Simulation summary

With RPBE, we obtain for Pt/Ru(0001) at 250 °C and 100 Pa a minimum site-exchange energy with the second layer of 0.93 eV, a barrier for the reaction of atomic oxygen with atomic hydrogen of 0.73 eV and a barrier height for OH + H of 0.31 eV.